{"formula": "Mg5Ni6Al", "sg": "Immm", "case": "on the lattice of Mg5Pt6Al", "xc": "mBEEF", "computed bandgap energy [eV]": 0.00}
{"formula": "Ge4SeTe3", "sg": "Cm, monoclinic", "case": "-1.2% (001) biaxial strain", "xc": "SCAN", "computed bandgap energy [eV]": 0.44}
{"formula": "Cs3KPd2H4", "sg": "Amm2, orthorhombic", "case": "constrained to the Cs3RbPd2H4 lattice", "xc": "r²SCAN", "computed bandgap energy [eV]": 1.25}
{"formula": "FeZn2Al6", "sg": "P-62m, hexagonal", "case": "+1% (0001) biaxial strain", "xc": "HSE06", "computed bandgap energy [eV]": 0.00}
{"formula": "BaCaRu2O6", "sg": "Pmn2_1, orthorhombic", "xc": "r²SCAN", "computed bandgap energy [eV]": 0.00}
{"formula": "Ti5Rh3", "sg": "P4/mmm, tetragonal", "xc": "MS-B86bl", "computed bandgap energy [eV]": 0.00}
{"formula": "RbBeP", "sg": "P6_3/mmc, hexagonal", "xc": "PBEsol", "computed bandgap energy [eV]": 0.72}
{"formula": "Fe2CoPd", "sg": "I4/mmm, tetragonal", "case": "constrained to the Fe2CoNi lattice", "xc": "PBEsol+DMFT", "computed bandgap energy [eV]": 0.00}
{"formula": "Ag2HgSiS2Se2", "sg": "C2, monoclinic", "xc": "SCAN0", "computed bandgap energy [eV]": 2.04}
{"formula": "POF", "sg": "P2_1, monoclinic", "xc": "QSGW", "computed bandgap energy [eV]": 7.91}
{"formula": "C8H2Cl4O4", "sg": "C2/m, monoclinic", "xc": "GW (G₀W₀@PBEsol)", "computed bandgap energy [eV]": 5.92}
{"formula": "Sc2InN", "sg": "R-3m, rhombohedral", "case": "+2% axial strain in the [0001] direction", "xc": "r²SCAN", "computed bandgap energy [eV]": 0.00}
{"formula": "GaAlPAs", "sg": "Pmm2, orthorhombic", "case": "-1% (001) biaxial strain", "xc": "sX-LDA", "computed bandgap energy [eV]": 1.46}
{"formula": "BaSrZr2As4O16", "sg": "C2/m, monoclinic", "xc": "HLE17", "computed bandgap energy [eV]": 3.82}
{"formula": "AlGa4NP4", "sg": "R3m, rhombohedral", "case": "-3% (0001) biaxial strain", "xc": "HSE06", "computed bandgap energy [eV]": 0.74}
{"formula": "B11 TiAg", "sg": "P4/nmm, tetragonal", "case": "+1.6% [110] uniaxial strain, lateral dimensions fixed", "xc": "LAK", "computed bandgap energy [eV]": 0.00}